Computed values

Task: estimate the DFT (PBE) result for a (100)-oriented surface of orthorhombic MgZnHgTe₃ (Imm2) (11.2-Å-thick slab).
Answer: ionisation energy 5.13 eV

Task: estimate the DFT (PBE) result for a (0001)-oriented surface of hexagonal Co₃Si (P6₃/mmc) (3.9-Å-thick slab) (remark: doubtful: it includes the strain energy of another functional's geometry).
Answer: specific surface energy 2.31 J m-2

Q: What does DFT (r2SCAN) give for a neutral Si vacancy in chalcopyrite MgSiP₂ (32-atom host supercell)?
A: The computed widest DOS gap near the Fermi level E_F is 1.275 eV and the computed energy of the lowest unoccupied state relative to the highest occupied state is 1.275 eV.
Measurements on undoped MgSiP2 (chalcopyrite, I-42d) find a band gap of 2.03 eV (298 K, pseudodirect, E perpendicular to c, photoconductivity).

Task: estimate the PBE+D3(BJ) result for tetragonal SiAl₇ (P4/mmm).
Answer: DOS near E_F (about ±0.4 eV) 0.411 states/eV per atom

Q: What does DFT (PBE) give for a (010)-oriented surface of orthorhombic In₂O₃ (Pbcn) (5.6-Å-thick slab)?
A: The mean nearest-neighbor separation is 2.105 angstrom, the vertical distance between the film's topmost and bottommost nuclei is 4.844 angstrom and the minimum distance between any two atoms is 2.029 angstrom.

Q: What does DFT (LDA) give for Se incorporated on the S sublattice in rhombohedral Ga₂CS (R3m) (substitution level 1/7) (remark: doubtful: it includes the strain energy of another functional's geometry)?
A: The energy of substitution is 0.65 eV.

Task: estimate the DFT (PBE) result for Pb incorporated on the In sublattice in tetragonal In₂AlP₂Sb (I4̄m2) (substitution level 1/10) (remark: doubtful).
Answer: net magnetic moment of the simulation cell (spin only) 0.241 μB and maximum site-projected spin moment 0.021 μB

Task: estimate the rev-vdW-DF2 result for As substituting for S in 2H-WS2 (P63/mmc) (1 in 16).
Answer: lattice parameter a 3.189 angstrom, unit cell dimension c 12.25 angstrom, average of the 3 shortest interatomic distances from the doping site 2.543 angstrom and ΔV_atom/V_atom 0.036 %

Task: estimate the WC result for a (0001)-oriented surface of rhombohedral Ti₃N₂ (R3̄c) (4.8-Å-thick slab).
Answer: DOS near E_F (about ±0.2 eV) 1.001 states/eV per atom

Task: estimate the LAK result for neutral antisite C on the Ge sublattice (next to 3 C) in rhombohedral Ge₃C (R3m) (28-atom host supercell).
Answer: DOS near E_F (about ±0.4 eV) 0.150 states/eV per atom

Q: What does DFT (LDA) give for a (100)-oriented surface of orthorhombic Ti₃MoN₂ (Imm2) (4.1-Å-thick slab)?
A: The workfunction is 3.73 eV.

Q: What does DFT (PBEsol) give for a neutral Nb vacancy (5-fold site) in tetragonal Nb₄CN₂ (I4̄m2) (35-atom host supercell)?
A: The mean radial displacement of the defect's first coordination shell (positive outward) is 0.013 angstrom and the largest atomic shift in the host crystal is 0.066 angstrom.

Task: estimate the r2SCAN+rVV10 result for Ge2InSbTe5 (P3m1).
Answer: lattice parameter a 4.208 angstrom and unit cell dimension c 17.43 angstrom

Q: What does DFT (LDA) give for a (100) surface slab of CaN₂ (t ≈ 9 Å, outermost Ca atoms replaced with Mg)?
A: The workfunction is 3.07 eV.

Q: What does DFT (PBEsol) give for Pb incorporated on the Al sublattice in wurtzite AlP (P6₃mc) (substitution level 1/18)?
A: The energy of substitution is 2.36 eV.

Task: estimate the PET-OMat-S (machine-learned potential) result for the (110) surface of MnPtSb (F-43m) (8.7 Å film).
Answer: specific surface energy 0.98 J m-2

Q: What does DFT (PBE) give for Be incorporated on the Cu sublattice in tetragonal MgCuAs (P4/nmm) (substitution level 1/8)?
A: The DOS near E_F (about ±0.4 eV) is 0.146 states/eV per atom.

Task: estimate the MACE-MPA-0 (machine-learned potential) result for a (010)-oriented surface of orthorhombic TiTaCoAl₃ (Amm2) (3.8-Å-thick slab).
Answer: specific surface energy 1.65 J m-2

Task: estimate the DFT (PBE) result for Sc2InGaO6 (R3) (remark: doubtful: it includes the strain energy of another functional's geometry).
Answer: mixing enthalpy with respect to R32 ScInO₃ and R32 ScGaO₃ -1.624 meV atom⁻¹

Q: What does PBE+D3(BJ) give for a 2D sheet of Sn₂GeS₂Se₄ (remark: doubtful)?
A: The electron affinity χ is 5.29 eV.

Q: What does HSE06@PBE give for a (100) film of NaHS (about 11 Å thick (on the ordered crystal's own axes), with K for the outermost Na)?
A: The computed lowest direct bandgap is 3.897 eV.

Q: What does PW91 give for N incorporated on the O sublattice (site 3 of 3) in orthorhombic SiO₂ (Ima2) (x_N = 4.17%)?
A: The net magnetic moment of the simulation cell (spin only) is 1 μB and the maximum site-projected spin moment is 0.704 μB.

Q: What does HSE06@PBE give for a (110)-oriented surface of B3 AlAs (16.2-Å-thick slab)?
A: The ionisation energy is 5.73 eV.
In the lab, AlAs (F-43m) shows an ionisation energy of 6 eV.

Task: estimate the DFT (PBE) result for the (100) surface of Mg5ZnO6 (C2/m) (12.7 Å film).
Answer: electron affinity χ 1.93 eV

Task: estimate the DFT (r2SCAN) result for a neutral La interstitial in monoclinic CaLaCu₄Ge₄ (C2/m) (30-atom cell, μ_i = μ_i(pure element)) (remark: doubtful: it includes the strain energy of another functional's geometry).
Answer: formation energy 1.41 eV

Task: estimate the DFT (r2SCAN) result for a (010)-oriented surface of orthorhombic TiMo₂ (Fmmm) (9.1-Å-thick slab).
Answer: computed band gap E_g 0.00 eV

Q: What does RPBE give for a (110)-oriented surface of B2 CsCl (8.4-Å-thick slab)?
A: The ionisation energy is 5.17 eV.
As measured, CsCl (Pm-3m) has an ionisation energy of 7.71 eV (photoelectric threshold).

Q: What does DFT (PBE) give for a 2D sheet of Ge₄H (Br substituted for the outermost H atoms)?
A: The mean nearest-neighbor separation is 2.428 angstrom, the thickness between the outermost atoms is 15.43 angstrom and the shortest interatomic distance between a substituted site and the remainder of the film is 2.337 angstrom.

Task: estimate the PBE+D3(BJ) result for HfPtS4 (C2/m).
Answer: lattice parameter a 12.61 angstrom, lattice constant b 3.577 angstrom, unit cell dimension c 5.905 angstrom, D_calc 6.884 g/cm³, mean nearest-neighbor separation 2.444 angstrom and mean interatomic distance between platinum and its 6 nearest neighbouring atoms 2.426 angstrom

Task: estimate the DFT (PBEsol) result for neutral antisite Te on the S sublattice in trigonal Cd₃SSeTe (P3m1) (-1.5% biaxial epitaxial strain on (0001) (ordered-phase indexing), 24-atom simulation cell).
Answer: computed energy of the lowest unoccupied state relative to the highest occupied state 0.041 eV

Task: estimate the DFT (PBE) result for monoclinic Ge₃SnSi₂N₈ (Pm).
Answer: arithmetic mean of the Voigt and Reuss shear moduli 66.38 GPa, VRH Young's modulus 176.8 GPa and Γ-point frequency of the computational cell's topmost phonon branch 956.4 cm-1

Task: estimate the DFT (r2SCAN) result for a (100)-oriented surface of tetragonal ZrO₂ (P4₂/nmc) (9.0-Å-thick slab).
Answer: computed lowest direct bandgap 3.578 eV
In the lab, ZrO2 (tetragonal, P42/nmc) shows a smallest direct gap of 5.87 eV (film, nanostructure, 5 nm layers in Al2O3 nanolaminate, Al2O3 absorption subtracted, optical transmission and reflection).